Calculated properties

Q: What does r²SCAN give for ordered Ga<sub>0.5</sub>Al<sub>0.5</sub>O (space group No. 166)?
A: The mean phonon frequency is 407 cm-1, the Debye temperature of the mean phonon frequency is 782 K, the widest phonon gap is 0 cm-1, the zero point energy is 75.8 meV/atom and the isochoric specific heat at 298 K is 0.553 J/(g K).